Within r²SCAN+U, LiNiGeO₄ (Imma) is found to have an electron DOS effective mass of 3.2 m_e, a Nc at 300 K of 1.4e+20 cm^-3, a gap to the next-higher conduction band in the same spin channel of 0.00 eV, a separation between the spin-up and spin-down conduction band minima of 1.56 eV, an effective mass of holes of 2.1 m_e and a hole DOS mass mdh of 1.5 m_e.
CaGeBr4 (C2) was studied in r²SCAN+rVV10 shifted to the HSE06 gap, where its principal refractive index at 589 nm (axis close to the bc-plane normal) equals 2.10, its b-axis refractive index at 589 nm equals 2.16 and its n(589 nm) at 7° from c equals 2.19.
Within r²SCAN+rVV10, GdCI (C2/m) is found to have a number of electrons in occupied 5d states per Gd atom of 2.0, a number of electrons in occupied 4f states per Gd atom of 7.1, an occupied Gd 4f band centre relative to EF of -5.43 eV, a number of electrons in occupied 2p states per C atom of 3.1, a number of electrons in occupied 5p states per I atom of 5.2 and an occupied I 5p band centre relative to EF of -3.48 eV.
Within r2SCAN, Sr₂FeRh₂ (C2/c) is found to have a volume per atom of 23 Å³ per atom.
Within r2SCAN, SiB3 (Imma) is found to have an elastic stiffness constant C11 of 312 GPa, an elastic stiffness constant C12 of 53.2 GPa, an elastic stiffness constant C13 of 68.5 GPa, an elastic stiffness constant C22 of 395 GPa, an elastic stiffness constant C23 of 74.7 GPa and an elastic stiffness constant C33 of 381 GPa.
Within r²SCAN+rVV10, C15H16N4O4 (C2221) is found to have an electron DOS effective mass of 6.4 m_e, a Nc at 300 K of 4.1e+20 cm^-3, a gap to the next-higher conduction band of 0.00 eV, an effective mass of holes of 8.2 m_e, a hole DOS mass mdh of 11 m_e and an effective density of states in the valence band at 300 K of 8.9e+20 cm^-3.
CrVO₃ (R3̄) was studied in r²SCAN+U, where its E_form equals -2.4 eV/atom.
Sr₂RhO₄ (I4/mmm) was studied in r2SCAN, where its shear modulus of elasticity equals 69.4 GPa, its modulus of elasticity equals 179 GPa, its Poisson's ratio (μ) equals 0.29, its density ρ equals 5.94 g/cm^3, its B equals 140 GPa and its universal anisotropy factor AU equals 0.17.